Computed values

DFT-PBEsol predicts that Zn2RhTi3 (space group #99) has a bulk elastic modulus of 143 GPa.